According to r2SCAN+rVV10//rev-vdW-DF2, ZrSi₂(s) formation via ZrBr₄(g) + 4 SiH₃N(CH₃)₂(g) → ZrSi₂(s) + 4 CH₃NCH₂(g) + 2 SiBr₂(g) + 8 H₂(g) (remark: this method missed its lab check, putting depositions too far uphill) has an electronic reaction energy of 10.15 eV, a reaction free energy with each gas at 1 bar (200 °C) of 3.72 eV, a reaction free energy with each gas at 1 bar (300 °C) of 2.59 eV and a reaction free energy with each gas at 1 bar (400 °C) of 1.45 eV.
According to rev-vdW-DF2, the reaction 2 NiCp(NO)(g) + 3 AlI3(g) + 21/2 H2(g) → Ni2Al3(s) + 2 CpH(g) + 2 NH3(g) + 2 H2O(g) + 9 HI(g) (remark: this method missed its lab check, putting depositions too far uphill) has an electronic reaction energy of -1.36 eV, a reaction free energy with each gas at 1 bar (200 °C) of -0.72 eV, a reaction free energy with each gas at 1 bar (300 °C) of -0.76 eV and a reaction free energy with each gas at 1 bar (400 °C) of -0.78 eV.
At the r2SCAN+rVV10//rev-vdW-DF2 level, the reaction Ni(CH2CHCH2)Cp(g) + 3 H2(g) → Ni(s) + 4 C2H4(g) (remark: this method missed its lab check, putting depositions too far uphill) shows an electronic reaction energy of -0.44 eV, a reaction free energy with each gas at 1 bar (200 °C) of -0.55 eV, a reaction free energy with each gas at 1 bar (300 °C) of -0.65 eV and a reaction free energy with each gas at 1 bar (400 °C) of -0.74 eV.
According to r2SCAN+rVV10//rev-vdW-DF2, the reaction Cu(hfac)(vtms)(g) + 8 O3(g) + 5/2 H2(g) → Cu(s) + vtms(g) + 5 CO2(g) + 8 O2(g) + 6 HF(g) (hfac: hexafluoroacetylacetonate, vtms: vinyltrimethylsilane, SiC5H12) (remark: this method missed its lab check, putting depositions too far uphill) has an electronic reaction energy of -33.25 eV, a reaction free energy with each gas at 1 bar (200 °C) of -39.17 eV, a reaction free energy with each gas at 1 bar (300 °C) of -40.46 eV and a reaction free energy with each gas at 1 bar (400 °C) of -41.73 eV.
According to optB88-vdW//rev-vdW-DF2, the reaction Ir(hfac)(CO)2(g) + 7/4 O2(g) → Ir(s) + CF3CHO(g) + 3/2 CF2O(g) + 3/2 CO2(g) + 2 CO(g) (hfac: hexafluoroacetylacetonate) (remark: this method missed its lab check, putting depositions too far uphill) has an electronic reaction energy of -5.19 eV, a reaction free energy with each gas at 1 bar (200 °C) of -7.90 eV, a reaction free energy with each gas at 1 bar (300 °C) of -8.42 eV and a reaction free energy with each gas at 1 bar (400 °C) of -8.94 eV.
At the RPBE//rev-vdW-DF2 level, the reaction Co(Me-amd)2(g) + 2 SiH3CH3(g) → CoSi2(s) + 2 CH3CHNCH3(g) + C2H4(g) + 2 HCN(g) + 5 H2(g) (Me-amd: N,N'-dimethylacetamidinate) (remark: this method missed its lab check, putting depositions too far uphill) shows an electronic reaction energy of 2.29 eV, a reaction free energy with each gas at 1 bar (200 °C) of -2.67 eV, a reaction free energy with each gas at 1 bar (300 °C) of -3.54 eV and a reaction free energy with each gas at 1 bar (400 °C) of -4.42 eV.
According to RPBE//rev-vdW-DF2, TiSi₂(s) formation via TiI₄(g) + 4 SiH₃CH₃(g) → TiSi₂(s) + 2 SiI₂(g) + 4 H₂(g) + 4 CH₄(g) (remark: this method missed its lab check, putting depositions too far uphill) has an electronic reaction energy of 1.45 eV, a reaction free energy with each gas at 1 bar (200 °C) of -1.25 eV, a reaction free energy with each gas at 1 bar (300 °C) of -1.80 eV and a reaction free energy with each gas at 1 bar (400 °C) of -2.36 eV.
At the rev-vdW-DF2 level, the reaction 5/2 [Al(N(CH3)2)3]2(g) + ZrCpCl3(g) → ZrAl3(s) + AlCp(g) + AlCl3(g) + 15 CH3NCH2(g) + 15/2 H2(g) (remark: this method missed its lab check, putting depositions too far uphill) shows an electronic reaction energy of 27.82 eV, a reaction free energy with each gas at 1 bar (200 °C) of 9.30 eV, a reaction free energy with each gas at 1 bar (300 °C) of 6.05 eV and a reaction free energy with each gas at 1 bar (400 °C) of 2.79 eV.
According to RPBE//rev-vdW-DF2, the reaction WCl₅(g) + 5/2 CH₃CH(CH₃)OH(g) → W(s) + 5/2 CH₃C(CH₃)O(g) + 5 HCl(g) (remark: this method missed its lab check, putting depositions too far uphill) has an electronic reaction energy of 2.01 eV, a reaction free energy with each gas at 1 bar (200 °C) of -1.35 eV, a reaction free energy with each gas at 1 bar (300 °C) of -1.92 eV and a reaction free energy with each gas at 1 bar (400 °C) of -2.50 eV.
At the rev-vdW-DF2 level, the reaction Cu(acac)2(g) + 3/2 [AlI3]2(g) + 5/2 H2(g) → CuAl(s) + 2 Al(acac)I2(g) + 5 HI(g) (acac: acetylacetonate) (remark: this method missed its lab check, putting depositions too far uphill) shows an electronic reaction energy of 0.18 eV, a reaction free energy with each gas at 1 bar (200 °C) of -1.36 eV, a reaction free energy with each gas at 1 bar (300 °C) of -1.64 eV and a reaction free energy with each gas at 1 bar (400 °C) of -1.92 eV.
According to r2SCAN+rVV10//rev-vdW-DF2, the reaction MoH2Cp2(g) + 2 SiH3CH3(g) → MoSi2(s) + CpH(g) + 7/2 C2H2(g) + 11/2 H2(g) (remark: this method missed its lab check, putting depositions too far uphill) has an electronic reaction energy of 8.41 eV, a reaction free energy with each gas at 1 bar (200 °C) of 3.21 eV, a reaction free energy with each gas at 1 bar (300 °C) of 2.27 eV and a reaction free energy with each gas at 1 bar (400 °C) of 1.33 eV.
According to optB88-vdW//rev-vdW-DF2, the reaction ScCp2Cl(g) + 5 Al(CH3)3(g) + 1/2 H2(g) → Al3Sc(s) + AlCp(g) + AlCl(g) + CpH(g) + 15 CH3(g) (remark: this method missed its lab check, putting depositions too far uphill) has an electronic reaction energy of 30.41 eV, a reaction free energy with each gas at 1 bar (200 °C) of 21.77 eV, a reaction free energy with each gas at 1 bar (300 °C) of 20.24 eV and a reaction free energy with each gas at 1 bar (400 °C) of 18.74 eV.
At the optB88-vdW//rev-vdW-DF2 level, the reaction Mo(N(CH3)2)4(g) + 17/6 AlH3(N(CH3)3)(g) → Mo(s) + 17/6 AlH2(N(CH3)2)(g) + 17/6 N(CH3)3(g) + HN(CH3)2(g) + 3/4 H2(g) + 1/12 N2(g) + 1/3 CH4(g) (remark: this method missed its lab check, putting depositions too far uphill) shows an electronic reaction energy of -0.08 eV, a reaction free energy with each gas at 1 bar (200 °C) of -3.01 eV, a reaction free energy with each gas at 1 bar (300 °C) of -3.59 eV and a reaction free energy with each gas at 1 bar (400 °C) of -4.16 eV.
At the r2SCAN+rVV10//rev-vdW-DF2 level, the reaction Ni(iPr-amd)2(g) + Al(CH3)3(g) → NiAl(s) + HiPr-amd(g) + CH3CHCH2(g) + 5/3 CH3CCH(g) + CH3CN(g) + HCN(g) + 25/6 H2(g) (HiPr-amd: N,N'-diisopropylacetamidine, iPr-amd: N,N'-diisopropylacetamidinate) (remark: this method missed its lab check, putting depositions too far uphill) shows an electronic reaction energy of 6.68 eV, a reaction free energy with each gas at 1 bar (200 °C) of 0.19 eV, a reaction free energy with each gas at 1 bar (300 °C) of -0.94 eV and a reaction free energy with each gas at 1 bar (400 °C) of -2.06 eV.
According to optB88-vdW//rev-vdW-DF2, the reaction Ru(hfac)2(CO)2(g) + Si2H6(g) → Ru(s) + 2 SiH3OC(CF3)(CHC(CF3)(O))(g) + 2 CO(g) (hfac: hexafluoroacetylacetonate) (remark: this method missed its lab check, putting depositions too far uphill) has an electronic reaction energy of 1.39 eV, a reaction free energy with each gas at 1 bar (200 °C) of -0.46 eV, a reaction free energy with each gas at 1 bar (300 °C) of -0.82 eV and a reaction free energy with each gas at 1 bar (400 °C) of -1.18 eV.
At the rev-vdW-DF2 level, the reaction Ti(N(CH3)2)3Cp(g) + (CH3)3CNH2(g) → TiN(s) + CpH(g) + CH3C(CH2)CH3(g) + 3 CH3NCH2(g) + 5/2 H2(g) (remark: this method missed its lab check, putting depositions too far uphill) shows an electronic reaction energy of 3.67 eV, a reaction free energy with each gas at 1 bar (200 °C) of -1.03 eV, a reaction free energy with each gas at 1 bar (300 °C) of -1.83 eV and a reaction free energy with each gas at 1 bar (400 °C) of -2.63 eV.
According to rev-vdW-DF2, the reaction Hf(CH3)2Cp2(g) + SiH3CH3(g) → HfSi(s) + 2 CpH(g) + 1/2 C2H4(g) + 2 CH4(g) (remark: this method missed its lab check, putting depositions too far uphill) has an electronic reaction energy of 0.16 eV, a reaction free energy with each gas at 1 bar (200 °C) of -1.29 eV, a reaction free energy with each gas at 1 bar (300 °C) of -1.62 eV and a reaction free energy with each gas at 1 bar (400 °C) of -1.93 eV.